When Mo-site Ru in molybdenum mononitride (MoN) in Pnma (Δμi ≤ 0 and vacancy E_f ≥ 0 as the only bounds on the rich limits, no limits from other compounds) is calculated with optB86b-vdW on r2SCAN geometries (remark: not checked against measurements; the perfect host can distort, which makes this less sure), the Ru impurity formation energy in the Mo-rich limit, referenced to bulk Ru is 1.88 eV and the Ru impurity formation energy in the N-rich limit, referenced to bulk Ru is 0.81 eV. When an added Na atom in a-ZrO2 (charge state q = +1, electron chemical potential at midgap, average over the cells' most stable sites) is calculated with PBEsol on r2SCAN geometries (remark: not checked against measurements; a learned potential made the glass), the dissolution energy relative to bulk Na is -2.14 eV and the solution energy relative to an isolated Na atom is -3.29 eV. We ran rev-vdW-DF2 on r2SCAN+rVV10 geometries on one Ar atom in a-SiN:H with 20 at.% H (Si44N62H26 model) (lowest-energy site in one cell, centered 3.26 Å from the nearest atom of the pristine glass, shortest contact Ar–H 3.26 Å) (remark: not checked against measurements; the glass is a bond-switching model) and found that its solution energy E_sol (gas-phase reference, negative = bound) is -0.30 eV. When one Ne atom in HfSiO4 in the amorphous state (lowest-energy site in one cell, centered 2.7 Å from the nearest atom of the pristine glass, shortest contact Ne–O 2.73 Å) is calculated with r2SCAN+rVV10 (remark: not checked against measurements; a learned potential made the glass), the solution energy E_sol (gas-phase reference, negative = bound) is -0.14 eV and the zero-point vibrational energy (ZPVE) correction to the solution energy is 0.02 eV. We ran r2SCAN+rVV10 on r2SCAN geometries on an extra Na atom in amorphous SiO2 of low density (charge +1, Fermi level at mid-gap, mean over cells' lowest sites) (remark: not checked against measurements; the glass is a bond-switching model) and found that its dissolution energy relative to bulk Na is -1.78 eV and its solution energy relative to an isolated Na atom is -2.91 eV. We ran RPBE on r2SCAN geometries on an added Al atom in a-Ti38B25N37 (seeded in the largest open-volume sites and relaxed, site-averaged) (remark: not checked against measurements; a learned potential made the glass) and found that its dissolution energy relative to bulk Al is 0.15 eV. When one Kr atom in Si32C16O48H32 supercell representing OSG (SiCOH) with one CH2 bridge per three oxygen bridges (lowest-energy site in one cell, centered 3.05 Å from the nearest atom of the pristine glass, shortest contact Kr–H 3.11 Å) is calculated with r2SCAN+rVV10 (remark: not checked against measurements; the glass is a bond-switching model), the solution energy E_sol (gas-phase reference, negative = bound) is -0.30 eV and the zero-point vibrational energy (ZPVE) correction to the solution energy is 0.00 eV. We ran rev-vdW-DF2 on r2SCAN+rVV10 geometries on one Ar atom in amorphous SiOCN with 11% H (modelled as Si40O40N18C10H14) (at one cell's lowest site, centred 2.91 Å from the nearest atom of the undisturbed glass, closest contact Ar to H 2.90 Å) (remark: not checked against measurements; the glass is a bond-switching model) and found that its solution energy E_sol (gas-phase reference, negative = bound) is -0.27 eV. We ran r2SCAN on r2SCAN+rVV10 geometries on one NO molecule in fluorosilicate glass (SiOF) with 7 atomic percent fluorine (model composition Si36F8O68) (lowest-energy site in one cell, centered 3.12 Å from the nearest atom of the pristine glass, shortest contact N–O 2.91 Å) (remark: not checked against measurements; the glass is a bond-switching model; the search can miss sites where the gas takes an electron or reacts) and found that its solution energy E_sol (gas-phase reference, negative = bound) is -0.14 eV. We ran HSE06 on r2SCAN geometries on an extra Ca atom in fluorosilicate glass (SiOF) with 7% F (charge +2, Fermi level at mid-gap, mean over cells' lowest sites) (remark: not checked against measurements; the glass is a bond-switching model) and found that its solution energy relative to an isolated Ca atom is -4.13 eV. When Ni-site Na in nickel monoaluminide (NiAl) in Pm-3m (Δμi ≤ 0 and vacancy E_f ≥ 0 as the only bounds on the rich limits, no limits from other compounds) is calculated with PBEsol on r2SCAN geometries (remark: not checked against measurements), the Na impurity formation energy in the Ni-rich limit, referenced to bulk Na is 3.37 eV and the Na impurity formation energy in the Al-rich limit, referenced to bulk Na is 2.25 eV. We ran optB86b-vdW on r2SCAN geometries on Al on Si's site in MoSi2 in I4/mmm (rich limits set by the pure elements or spontaneous vacancies, ignoring other compounds) (remark: not checked against measurements; may not be converged with the cell's size) and found that its Al impurity formation energy in the Mo-rich limit, referenced to bulk Al is -0.66 eV and its Al impurity formation energy in the Si-rich limit, referenced to bulk Al is 0.03 eV. When one Ne atom in densified SiO2 glass (lowest-energy site in one cell, centered 2.77 Å from the nearest atom of the pristine glass, shortest contact Ne–O 2.79 Å) is calculated with PBE0-D3(BJ) on r2SCAN+rVV10 geometries (remark: not checked against measurements; the glass is a bond-switching model), the solution energy E_sol (gas-phase reference, negative = bound) is -0.03 eV. We ran RPBE on r2SCAN geometries on N-site Cu in titanium nitride (TiN) in Fm-3m (Δμi ≤ 0 and vacancy E_f ≥ 0 as the only bounds on the rich limits, no limits from other compounds) (remark: not checked against measurements) and found that its Cu impurity formation energy in the Ti-rich limit, referenced to bulk Cu is 3.45 eV and its Cu impurity formation energy in the N-rich limit, referenced to bulk Cu is 5.21 eV. We ran RPBE on rescaled r2SCAN geometries on the V_Os–C complex in OsAl in Pm-3m (C adjacent to 2 Al and 3 Os, E_f(vacancy) included, reference states: C(diamond) for the solute, pure Os for the removed atom) (remark: not checked against measurements) and found that its solution energy without ZPE correction is 2.59 eV. We ran r2SCAN on r2SCAN+rVV10 geometries on one Kr atom in BPSG (Si28B6P4O75 model, Si:B:P = 14:3:2) (lowest-energy site in one cell, centered 3.02 Å from the nearest atom of the pristine glass, shortest contact Kr–O 3.15 Å) (remark: not checked against measurements; the glass is a bond-switching model) and found that its solution energy E_sol (gas-phase reference, negative = bound) is 0.05 eV. We ran rev-vdW-DF2 on r2SCAN+rVV10 geometries on one Ne atom in a-C:H with 36 at.% H (modeled as C96H54) (lowest-energy site in one cell, centered 2.42 Å from the nearest atom of the pristine glass, shortest contact Ne–H 2.48 Å) (remark: not checked against measurements; the glass is a bond-switching model) and found that its solution energy E_sol (gas-phase reference, negative = bound) is -0.06 eV. When interstitial H in CuAl2 in I4/mcm (most stable site, H taken from H2 gas) is calculated with PBEsol on rescaled r2SCAN geometries (remark: not checked against measurements), the solution energy without ZPE correction is 0.32 eV and the solution energy with zero-point vibrational energy (ZPVE) evaluated at the r2SCAN level is 0.38 eV. We ran r2SCAN on Ti-site Ni in titanium disilicide (TiSi2) in Fddd (Δμi ≤ 0 and vacancy E_f ≥ 0 as the only bounds on the rich limits, no limits from other compounds) (remark: not checked against measurements) and found that its Ni impurity formation energy in the Ti-rich limit, referenced to bulk Ni is 2.29 eV and its Ni impurity formation energy in the Si-rich limit, referenced to bulk Ni is 0.70 eV. We ran PBEsol on r2SCAN geometries on Al-site Ru in scandium trialuminide (Al3Sc) in Pm-3m (Δμi ≤ 0 and vacancy E_f ≥ 0 as the only bounds on the rich limits, no limits from other compounds) (remark: not checked against measurements) and found that its Ru impurity formation energy in the Al-rich limit, referenced to bulk Ru is -0.36 eV and its Ru impurity formation energy in the Sc-rich limit, referenced to bulk Ru is -0.99 eV. When Ti-site Mo in RuTi in Pm-3m is calculated with RPBE on r2SCAN geometries (remark: not checked against measurements), the E_sol(Mo), μ_Mo = E_bulk(Mo), μ_Ti = E_bulk(Ti) is 1.91 eV. When vacancy-trapped iodine in iridium (Ir) in Fm-3m (I adjacent to 12 Ir, relative to the vacancy-free host and I2 gas) is calculated with r2SCAN (remark: not checked against measurements), the solution energy without ZPE correction is 4.85 eV and the heat of solution with zero-point correction is 4.86 eV. When an extra Ag atom in amorphous TaC (relaxed from the largest voids, mean over sites) is calculated with r2SCAN (remark: not checked against measurements; a learned potential made the glass; the glass settled further at some sites), the dissolution energy relative to bulk Ag is 1.04 eV. When interstitial Au in cobalt disilicide (CoSi2) in Fm-3m is calculated with PBEsol on r2SCAN geometries (remark: not checked against measurements; a lower, disordered structure isn't counted; it pushes an atom of Co off its site), the dissolution energy of Au, referenced to bulk Au is 1.27 eV. When one NO molecule in H12Si108 model of a-Si:H with 10% H (lowest-energy site in one cell, centered 2.33 Å from the nearest atom of the pristine glass, shortest contact N–H 2.24 Å) is calculated with PBE0-D3(BJ) on r2SCAN+rVV10 geometries (remark: not checked against measurements; a learned potential made the glass; the search can miss sites where the gas takes an electron or reacts; for the intact gas, which may also react with the glass), the solution energy E_sol (gas-phase reference, negative = bound) is -0.13 eV. When an interstitial Li solute atom in organically modified silicate glass (SiCOH) with two methyl groups to every three Si (charge state q = +1, electron chemical potential at midgap, average over the cells' most stable sites) is calculated with PBEsol on r2SCAN geometries (remark: not checked against measurements; the glass is a bond-switching model), the dissolution energy relative to bulk Li is -1.47 eV and the solution energy relative to an isolated Li atom is -3.15 eV. When interstitial Co in titanium (Ti) in P63/mmc is calculated with RPBE on r2SCAN geometries (remark: not checked against measurements), the dissolution energy of Co, referenced to bulk Co is 1.08 eV. We ran r2SCAN+rVV10 on r2SCAN geometries on densified glassy SiO2 with a single Cu interstitial (charge state q = +1, electron chemical potential at midgap, average over the cells' most stable sites) (remark: not checked against measurements; the glass is a bond-switching model) and found that its dissolution energy relative to bulk Cu is 1.86 eV and its solution energy relative to an isolated Cu atom is -2.27 eV. When interstitial Br in ruthenium (Ru) in P63/mmc (lowest-energy site, Br coordinated by 4 Ru, Br from HBr with H2 released) is calculated with r2SCAN (remark: not checked against measurements; the small cell strains the interstitial, raising its energy), the solution energy without ZPE correction is 10.02 eV and the heat of solution with zero-point correction is 10.06 eV. We ran rev-vdW-DF2 on r2SCAN+rVV10 geometries on one H2O molecule in Al2O3 in the amorphous state (lowest-energy site in one cell, centered 2 Å from the nearest atom of the pristine glass, shortest contact H–O 1.42 Å) (remark: not checked against measurements; a learned potential made the glass; for the intact gas, which may also react with the glass) and found that its solution energy E_sol (gas-phase reference, negative = bound) is -0.65 eV. We ran r2SCAN on Si-site Pt in tungsten disilicide (WSi2) in I4/mmm (remark: not checked against measurements; may not be converged with the cell's size) and found that its E_sol(Pt), μ_Pt = E_bulk(Pt), μ_Si = E_bulk(Si) is 1.99 eV. When an extra Ru atom in amorphous SiBCN with 8% H (charge +4, Fermi level at mid-gap, mean over cells' lowest sites) is calculated with DD-PBE0 on r2SCAN geometries (remark: not checked against measurements; the glass is a bond-switching model; the guest binds to a flaw of the glass in some cells; the glass settled further in some cells; charge or spin leaves the guest in some cells; this method may prefer other sites), the solution energy relative to an isolated Ru atom is 0.08 eV.